r2SCAN meta-GGA gives phosphorus substituted for aluminum at the coincidence-site-lattice (CSL) interface of RuAl(110) and Ti(0001) (solute replacing Al at its most open site, area per solute 1.26 nm², 10:18 surface unit-cell matching, misorientation 5.3°, Ti ε = -2.2% / -4.2%) (remark: not checked against measurements; an idealized interface, with no sites tried inside the Ti) a segregation energy from substitutional solution in the RuAl bulk (negative when the solute is bound) of -0.10 eV.
rev-vdW-DF2 gives the band of the wag of CH2 bonded to two C (2 modes per cell) at the reacting site after the step Ru(EtCp)2 → C14H17Ru* + H* (Ru(EtCp)2 dissociates at a C-H bond of an ethyl's CH3) on (2×2)-O/Ir(111), 0.25 ML in fcc hollow sites (computational cell 1.0 nm² in area) (remark: such values missed their lab check in r2SCAN+rVV10; the product may have lower forms) an intensity-weighted band center in the harmonic approximation of 1274 cm⁻¹.
r²SCAN+rVV10 predicts that AlMe2(OiPr) adsorbed on aminated monoclinic HfO2(001), with 3.8 bridging NH2 and 3.8 bridging OH per nm² (molecularly adsorbed at 0.95 per nm²) (remark: the surface is metastable, as it has a lower form) has a shortest interfacial O-Hf bond, adsorbate O to substrate Hf of 2.28 Å, a shortest interfacial Al-O bond, adsorbate Al to substrate O of 1.83 Å, a maximum change in Al–O bond length upon adsorption of 0.139 Å, a maximum change in Al–C bond length upon adsorption of 0.044 Å and a maximum change in C–O bond length upon adsorption of 0.021 Å.
HSE06 on r²SCAN geometries gives an O atom (bonded to 1 In and 2 Ga; 3.54 Å from the defect) at interstitial H (charge -1; as a hydroxyl; nearest metals Ga at 2.3 Å, Zn at 2.4 Å, Zn at 2.7 Å, In at 2.8 Å and Ga at 2.8 Å) in amorphous In-Ga-Zn oxide (In:Ga:Zn = 1:3:2) (remark: such values missed their lab check; a learned potential made the glass; metals trap two of the electrons, and in HSE06 such forms are almost never as stable as charge +1; includes a lasting rearrangement of the glass) a NQCC C_Q for ¹⁷O of 4.60 MHz.
BEEF-vdW on rev-vdW-DF2 geometries gives an ordered monolayer of the carboxylic acid C19H38O2 (R-COOH → RCOO* + H*, R = octadecyl, H* on a surface anion) on adsorbate-free hexagonal-phase La2O3(0001) (coverage 4.99 molecules nm⁻², 2 per surface cell) (remark: not checked against measurements; includes a rearrangement of the surface) an energy of reaction per attached molecule starting from the unfunctionalised substrate and the gas (negative if downhill) of -1.45 eV.
r²SCAN with semicore states gives an O atom (bonded to 1 In and 2 Ga at 1.85 to 2.27 Å) in amorphous In-Ga-Zn oxide (In:Ga:Zn = 2:3:1) (defect-free, quenched sample 3) (remark: such values missed their lab check; a learned potential made the glass) a NQCC C_Q for ¹⁷O of 5.49 MHz.
rev-vdW-DF2 gives the cyclo[C(CC)CCHCHCH](a) → CCHCHCHCCC(a) step on a RuAl(110) slab with mixed Al–Ru termination (remark: not checked against measurements) an energy of reaction with all species adsorbed separately of 0.16 eV.
r²SCAN+rVV10 predicts that I41/amd TiO2 (anatase) as a freestanding (101) slab 6 cation layers thick (bare 2×1 supercell of 39 Å² with 1 Zr substituting for Ti, dopants in cation layer 2 from the surface) (remark: not checked against measurements) has a mean CN_eff(Zr) of 5.9, an average bond length around zirconium of 2.054 Å, an avg. Zr partial charge (Bader) of 2.66 e and an average change in bond vectors far from the dopants of 0.01 Å.
rev-vdW-DF2 on r²SCAN+rVV10 geometries gives the reaction Si-N + H2 → Si-H + H-N of one molecule with one Si-N bond in amorphous-phase Hf2Si2O5N2 (lowest identified by screening such bonds) (remark: barely checked against measurements; a learned potential made the glass; probably about 0.2 eV too low, to judge by coupled cluster on molecules; the search is unsure in glasses with a metal; the attacked bond doesn't fully break; a higher saddle may lie on the way) a transition-state energy relative to the gas-phase molecule and pristine glass of 1.40 eV.
r2SCAN meta-GGA predicts that the silicon-silicon pair (SiIn–SiIn) in bixbyite In2O3 (Ia-3) (charge +2, C1 symmetry, local vibrational mode: the 2nd highest of 8 found about its light atoms, mainly a stretch of O-Si) (remark: its lab check passed, but had no case like this; further local modes may be missing) has a harmonic frequency of 805 cm⁻¹, a harmonic vibrational frequency ω after ²⁸Si-to-³⁰Si isotopic substitution of the defect's two Si atoms of 797 cm⁻¹ and a harmonic vibrational frequency with ¹⁸O substituted for ¹⁶O at an O site 1.67 Å from the defect Si atom of 790 cm⁻¹.
LAK on r²SCAN geometries gives an O atom (bonded to 2 Ga and 1 Zn; 3.12 Å from the defect) at an O vacancy (charge +2; the missing O was bonded to 2 Ga and 2 Zn; nearest metals Ga at 2.2 Å, Zn at 2.4 Å, Zn at 2.5 Å, Ga at 2.6 Å and Ga at 3.2 Å) in amorphous gallium-zinc oxide (1:1 Ga:Zn) (remark: such values missed their lab check; a learned potential made the glass; the sign means little, as η is near 1) a NQCC C_Q for ¹⁷O of -3.97 MHz.
r²SCAN on r²SCAN+rVV10 geometries gives an O atom (bonded to C, and to Cu of the surface; accepting an H bond from O) of intact adsorbed 2,2,6,6-tetramethyl-3,5-heptanedione (enol) on uncovered (111) face of copper (surface concentration Γ = 0.67 nm⁻²) an atoms-in-molecules (AIM) charge on O in the ground state of -1.21 e, a Bader charge on core-ionised O, counting the hole's positive charge of -0.77 e and a screening electrons gained by the adsorbate with the core hole (Bader count, which overstates charge transfer) of 0.65.
HISS + one-dimensional multiphonon theory with HSE06 coupling gives the carbon-carbon pair (CSi–CSi) in beta-Si3N4 (M_tot = 1 μ_B at q = -1, M_tot = 0 μ_B at q = -2, metastable state at q = -1) (remark: one charge is never the lowest (negative U); from an extrapolated curve; near or past the s-wave limit, so it only shows fast capture; such values missed their lab check badly, and real capture can be far faster) a σ_p (direct multiphonon, 300 K, q = -2) of 2.5e-14 cm².
transition-state theory on r²SCAN+rVV10 gives a single tungsten adatom on Mo(110) whose surface layer is a quarter Ti (remark: not checked against measurements; the added element's arrangement is assumed) a per-path rate constant for hopping in the lowest-barrier direction at 25 °C of 3.2e-11 s⁻¹, a per-path rate constant for hopping in the lowest-barrier direction at 100 °C of 1.2e-06 s⁻¹, a per-path rate constant for hopping in the lowest-barrier direction at 250 °C of 0.20 s⁻¹ and a per-path rate constant for hopping in the lowest-barrier direction at 400 °C of 160 s⁻¹.
HSE06 hybrid DFT gives substitutional Ga on the As site near the interface of Al2O3 on cation-terminated In0.5Ga0.5As(001) (4.7 Å into the In0.5Ga0.5As from interface 2, the lower cation-terminated (001) face of In0.5Ga0.5As against Al2O3, at a site bonded to 2 Ga + 2 In, Fermi level at the VBM of In0.5Ga0.5As, against α-Ga and grey As) (remark: one site in one model; a hybrid's energy for a metal is a doubtful reference; not checked against measurements) a ΔH_f (q = +1) of 2.23 eV, a ΔH_f (q = -1) of 2.60 eV and a ΔH_f (q = -2) of 3.33 eV.
HSE06 (partly with r²SCAN force constants) + T-matrix and Boltzmann transport gives C on N's site in wurtzite AlN (P63mc) (charge +5, C relaxed off the site, like an interstitial beside a vacancy, no free-carrier scattering, 1e20 defects/cm³) (remark: the same calculation in r2SCAN missed its lab check on dopants that give free carriers; the defect's scattering is probably a little low; the force constants are rough) a phonon thermal conductivity normal to the c-axis at room temperature of 96.1 W/m-K and a κ_L ∥ c at room temperature of 95.9 W/m-K.
r2SCAN meta-GGA gives a periodically ordered alloy containing 1 Cd_In per 8 In lattice sites in InP (F-43m) (charge-neutral In7CdP8 cell with F-43m symmetry, sheared on the (111) plane in the [11-2] direction, remaining stresses relaxed to zero) an ε_⊥ (normal to the slip plane) at shear strain γ = 21% of -0.8 %, an ε_⊥ (normal to the slip plane) at shear strain γ = 24.5% of -1.1 %, an ε_⊥ (normal to the slip plane) at shear strain γ = 28% of -1.4 %, an ε_⊥ (normal to the slip plane) at shear strain γ = 31.5% of -1.7 %, an ε_⊥ (normal to the slip plane) at shear strain γ = 35% of -2.1 % and an ε_⊥ (normal to the slip plane) at shear strain γ = 38.5% of -2.5 %.
r²SCAN-D4//ωB97X-D3(BJ) predicts that the gas-phase dissociative ionization e⁻ + Zr(NHMe)(NMe2)3 → Zr(NHMe)(NMe2)2⁺ + NMe2 + 2 e⁻ (remark: not checked against measurements) has a thermochemical threshold at 0 K of 8.70 eV.
PBEsol on rescaled r²SCAN geometries predicts that a suspended 0.59 nm diameter [100]-oriented nanowire of cubic Nb3Al (Pm-3n) (8 atoms per unit cell, composition Al2Nb6) (remark: functionals differ widely on its moments) has a maximum atomic magnetic moment of 0.06 Bohr magnetons, a lowest signed atom-resolved magnetic moment (positive along the largest moment) of 0.00 Bohr magnetons and a net magnetic moment per 8-atom cell (sum of atomic moments) of 0.14 Bohr magnetons.
r2SCAN meta-GGA predicts that an O atom (bonded to 3 Ga; 2.86 Å from the defect) at an O vacancy with one H 2.6 Å away (charge -1; as H on metal; the missing O was bonded to 3 Ga; the metals nearest to the vacant site are Ga at 1.4 Å, Ga at 1.6 Å, Ga at 2.2 Å, Ga at 3.4 Å and Zn at 3.4 Å) in amorphous gallium-zinc oxide (2:1 Ga:Zn) (remark: not checked against measurements; a learned potential made the glass; metals trap two of the electrons; without the cell's charged background, about 0.2 eV higher per unit of positive charge; with the core hole its sign may differ) has an initial-state ΔBE(O 1s) vs. the O mean in the defect-free film of -0.21 eV and an O 1s BE shift (initial state only, same atom, defective minus pristine) of -0.11 eV.
BEEF-vdW on rev-vdW-DF2 geometries gives an ordered monolayer of the phosphonic acid C7H9O3P (R-PO(OH)2 → RPO3H* + ½ H2, R = benzyl) on clean Pt(111) single-crystal surface (coverage 3.75 molecules nm⁻², 1 per surface cell) (remark: not checked against measurements) a WF of the uncoated surface of 5.92 eV.
rev-vdW-DF2 predicts that a parallel bilayer of MoSi2N4 in AbBcBbA BcCaCcB stacking (at +4% biaxial strain, sites lettered from the bottom, anions in capitals) (remark: not checked against measurements) has an E_VBM − E_vac (top side) of -5.107 eV and a CBM energy referenced to the top-surface vacuum level of -4.341 eV.
r²SCAN+rVV10 gives the reaction Si-O + HCl → Si-Cl + H-O of one molecule with one Si-O bond in amorphous SiOCN with 11% H (modelled as Si40O40N18C10H14) (at one 1.62 Å bond picked as typical, with the attacked Si bonded to 3 O and 1 N, and the leaving O to 2 Si at an angle of 120° to the bond, before the molecule comes) (remark: the glass is a bond-switching model) a Bader charge on Si at the site of attack of 3.21 e and a Bader charge of the leaving oxygen of -1.64 e.
r2SCAN meta-GGA gives an In atom (bonded to 5 O; 2.28 Å from the defect) at an O vacancy (charge +2; the missing O was bonded to 4 In; nearest metals In at 2.3 Å, In at 2.5 Å, In at 2.7 Å, In at 2.8 Å and Zn at 3.1 Å) in amorphous In-Zn oxide (In:Zn = 1:1) (remark: not checked against measurements; a learned potential made the glass; includes a lasting rearrangement of the glass; without the cell's charged background, about 0.2 eV higher per unit of positive charge; with the core hole its sign may differ) an initial-state ΔBE(In 1s) vs. the In mean in the defect-free film of 0.32 eV and an In 1s BE shift (initial state only, same atom, defective minus pristine) of 0.18 eV.
DD-PBE0 on HSE06 geometries predicts that the silver interstitial (Ag_i) in 4H-SiC (P6_3mc) (4H polytype, charge 0, spin 1/2, about Cs symmetry, nucleus: C with 4 Si at 1.79 to 1.91 Å, 1.79 Å from the atom with the most spin) (remark: this charge is never the stable one) has an isotropic HFCC for ¹³C of 33.0 MHz, an anisotropic ¹³C HFC A_aniso (A∥ = A_iso + 2A_aniso) of 3.52 MHz and a local spin population from Voronoi analysis of 0.039 electrons.
RPBE on r²SCAN geometries predicts that the recoil ejection of O from the surface of uncovered amorphous Al2O3 surface (1.11 nm² slab at 0 K, outermost O launched along the outward normal, 2 bonds to substrate Al) (remark: not checked against measurements; a learned potential made the glass) has a neutral O removal energy at frozen geometry of 7.95 eV.
r²SCAN with semicore states predicts that an O atom (bonded to 3 In at 2.03 to 2.15 Å) in amorphous indium-zinc oxide (5:1 In:Zn) (quenched sample no. 3, free of defects) (remark: such values missed their lab check; a learned potential made the glass) has a NQCC C_Q for ¹⁷O of 5.23 MHz.
optB88-vdW//rev-vdW-DF2 predicts that HCOOH* → COOH* + H* on acac-precovered Ru(10-15) (1.8 acac/nm²) (1.69 nm² cell, acac: acetylacetonate) (remark: the same calculation in rev-vdW-DF2 missed its lab check on clean surfaces' barriers; the clean surface was searched harder than the layer; the saddle is mainly another motion than the bond's breaking; the clean surface's value is doubtful; the clean surface's cell may differ in width) has a transition-state destabilisation relative to the clean surface, both energies referenced to the gas (positive = less stable) of -0.16 eV.
LAK + Landauer transport predicts that the Σ5 (001) twist grain boundary in rock-salt HfN (remark: the same calculation in r2SCAN missed its lab check on pure metals' clean boundaries) has a resistance–area product (RA) of 1.32 fΩ m², a mean electron reflectivity of 58.4 % and an areal Landauer conductance of 0.4430 ×10¹⁵ S/m².
r²SCAN + one-dimensional multiphonon theory with HSE06 coupling gives an oxygen divacancy (VO–VO) in ordered Hf0.5Zr0.5O2 (Pc) (O sites coordinated by 2 Hf + 1 Zr (mean bond 2.11 Å) and by 2 Hf + 2 Zr (mean bond 2.19 Å), magnetic moment 1 μB for q = +3 and 0 μB for q = +2, q = +3 in its metastable geometry) (remark: one charge is never the lowest (negative U); the pair isn't bound at some charges; other routes probably dominate; such values missed their lab check badly, and real capture can be far faster) an electron capture cross section by direct multiphonon emission at room temperature for the defect in charge state +3 of 1.2e-15 cm².
LAK on r²SCAN geometries predicts that an In atom (bonded to 5 O; 3.77 Å from the defect) at an O vacancy (charge 0; the missing O was bonded to 3 In; nearest metals In at 1.7 Å, In at 1.9 Å, In at 2.0 Å, In at 3.6 Å and Zn at 3.7 Å) in amorphous mixed oxide of indium, gallium and zinc in the atomic proportions 3:1:1 (remark: such values missed their lab check, which had only other elements; a learned potential made the glass) has a quadrupole coupling constant C_Q of ¹¹⁵In of -227 MHz.
HSE06 on r²SCAN geometries gives an O atom (neighbours Ga at 1.84 Å (which has 4 O), Ga at 1.84 Å (4 O), Zn at 2.06 Å (4 O); 2.35 Å from the defect) at an O vacancy (charge +2; the missing O was bonded to 3 Ga and 1 Zn; nearest metals Zn at 2.3 Å, Ga at 2.4 Å, Ga at 2.5 Å, Ga at 2.6 Å and Ga at 3.2 Å) in amorphous gallium-zinc oxide (5:1 Ga:Zn) (remark: such values missed their lab check; a learned potential made the glass; includes a lasting rearrangement of the glass) a NQCC C_Q for ¹⁷O of 5.53 MHz and an EFG asymmetry parameter η of 0.17.